Within the learned potential PET-MAD, at its own relaxed structure and not DFT's, orthorhombic Cs$_{4}$Na$_{2}$O$_{11}$Os$_{2}$ (Amm2, no. 38) is found to have a V (MLIP-relaxed) of 17.82 A^3/atom, a formation energy of the structure optimised solely with a machine-learnt potential of -1.518 eV per atom and an energy above hull after MLIP-only relaxation of -43 meV/atom. Within a learned potential, which relaxed it where DFT didn't, tetragonal MnSe$_{4}$Tl$_{2}$ (I-42d, no. 122) is found to have a V (MLIP-relaxed) of 29.48 A^3/atom, a formation energy of the structure optimised solely with a machine-learnt potential of -0.358 eV per atom and an energy above hull after MLIP-only relaxation of 122 meV/atom. cubic Cs$_{2}$I$_{6}$KTl (Fm-3m, no. 225) was studied in a learned potential, which relaxed it where DFT didn't, where its V (MLIP-relaxed) equals 46.64 A^3/atom, its formation energy of the structure optimised solely with a machine-learnt potential equals -1.112 eV per atom and its energy above hull after MLIP-only relaxation equals 98 meV/atom. Within a learned potential, which relaxed it where DFT didn't, orthorhombic CuF$_{2}$O$_{2}$Si (Cmcm, no. 63) is found to have a V (MLIP-relaxed) of 11.79 A^3/atom, a formation energy of the structure optimised solely with a machine-learnt potential of -2.507 eV per atom and an energy above hull after MLIP-only relaxation of 8 meV/atom. Within a learned potential, which relaxed it where DFT didn't, orthorhombic N$_{3}$NbZr (Pmm2, no. 25) is found to have a V (MLIP-relaxed) of 10.86 A^3/atom, a formation energy of the structure optimised solely with a machine-learnt potential of -1.100 eV per atom and an energy above hull after MLIP-only relaxation of 217 meV/atom. rhombohedral AgAl$_{2}$KO$_{4}$ (R-3, no. 148) was studied in a learned potential, which relaxed it where DFT didn't, where its V (MLIP-relaxed) equals 13.67 A^3/atom, its formation energy of the structure optimised solely with a machine-learnt potential equals -2.495 eV per atom and its energy above hull after MLIP-only relaxation equals 104 meV/atom. Within the learned potential PET-MAD, at its own relaxed structure and not DFT's, cubic Bi$_{3}$Cs$_{13}$F$_{4}$ (Im-3m, no. 229) is found to have a V (MLIP-relaxed) of 43.84 A^3/atom, a formation energy of the structure optimised solely with a machine-learnt potential of -1.399 eV per atom and an energy above hull after MLIP-only relaxation of 50 meV/atom. Within the learned potential PET-OMATPES, at its own relaxed structure and not DFT's, rhombohedral B$_{2}$CoGeO$_{6}$ (R-3, no. 148) is found to have a V (MLIP-relaxed) of 8.67 A^3/atom, a formation energy of the structure optimised solely with a machine-learnt potential of -2.060 eV per atom and an energy above hull after MLIP-only relaxation of 17 meV/atom. Within a learned potential, which relaxed it where DFT didn't, hexagonal CoO$_{5}$Sr$_{3}$ (P6$_{3}$mc, no. 186) is found to have a V (MLIP-relaxed) of 16.49 A^3/atom, a formation energy of the structure optimised solely with a machine-learnt potential of -2.421 eV per atom and an energy above hull after MLIP-only relaxation of 86 meV/atom. Within the learned potential PET-OMATPES, at its own relaxed structure and not DFT's, rhombohedral Au$_{12}$Cs$_{2}$Mn$_{3}$Pb$_{2}$ (R-3m, no. 166) is found to have a V (MLIP-relaxed) of 21.86 A^3/atom, a formation energy of the structure optimised solely with a machine-learnt potential of -0.161 eV per atom and an energy above hull after MLIP-only relaxation of 149 meV/atom. triclinic Fe$_{3}$NaO$_{6}$Tl$_{2}$ (P1, no. 1) was studied in a learned potential, which relaxed it where DFT didn't, where its V (MLIP-relaxed) equals 17.05 A^3/atom, its formation energy of the structure optimised solely with a machine-learnt potential equals -1.406 eV per atom and its energy above hull after MLIP-only relaxation equals 85 meV/atom. tetragonal B$_{4}$CaPt$_{4}$ (I4/m, no. 87) was studied in the learned potential PET-MAD, at its own relaxed structure and not DFT's, where its V (MLIP-relaxed) equals 13.45 A^3/atom, its formation energy of the structure optimised solely with a machine-learnt potential equals -0.464 eV per atom and its energy above hull after MLIP-only relaxation equals 53 meV/atom. NaCoPt2O6 (R3) was studied in the learned potential PET-OMATPES, at its own relaxed structure and not DFT's, where its V (MLIP-relaxed) equals 13.09 A^3/atom, its formation energy of the structure optimised solely with a machine-learnt potential equals -0.993 eV per atom and its energy above hull after MLIP-only relaxation equals 7 meV/atom. BiCu4S4 (R-3m) was studied in the learned potential PET-MAD, at its own relaxed structure and not DFT's, where its V (MLIP-relaxed) equals 18.34 A^3/atom, its formation energy of the structure optimised solely with a machine-learnt potential equals -0.196 eV per atom and its energy above hull after MLIP-only relaxation equals 107 meV/atom. Within a learned potential, which relaxed it where DFT didn't, monoclinic Cl$_{5}$F$_{2}$InSc$_{2}$ (C2/m, no. 12) is found to have a V (MLIP-relaxed) of 23.49 A^3/atom, a formation energy of the structure optimised solely with a machine-learnt potential of -2.616 eV per atom and an energy above hull after MLIP-only relaxation of 29 meV/atom. Hf3TiTe2 (C2/m) was studied in the learned potential PET-MAD, at its own relaxed structure and not DFT's, where its V (MLIP-relaxed) equals 23.04 A^3/atom, its formation energy of the structure optimised solely with a machine-learnt potential equals -0.554 eV per atom and its energy above hull after MLIP-only relaxation equals 33 meV/atom.